(101) surface of α-cristobalite SiO2 with a single-silanol density of 4.9 nm⁻², etch step (*NH)2(*O)SiF + HF(g) → (*NH)2SiF2 + *OH (HF breaking the Si-O back bond; NH in place of two of the site's O neighbours), 1.63 nm² cell
functional: rev-vdW-DF2//r²SCAN+rVV10
remark: r2SCAN+rVV10 missed its lab check on barriers
reaction barrier measured from the adsorbed initial state: 1.69 eV
transition-state energy relative to the separated reactants: 1.06 eV
reverse barrier height: 1.16 eV

otherwise H-covered Si(110), reaction GeH3* → GeH* + H2(g) (elimination from an adsorbed fragment; the group's H leaves with one of its own H atoms) at two bonded surface atoms (Si-GeH3 and Si-H), 1.25 nm² cell
functional: ωB97M-V//r²SCAN+rVV10
remark: not checked against measurements; a higher saddle may lie on the way; the saddle covers only part of the step; the surface rearranged as it relaxed
forward reaction barrier, Ea,fwd: 1.85 eV
Ea,rev (from adsorbed products): 0.49 eV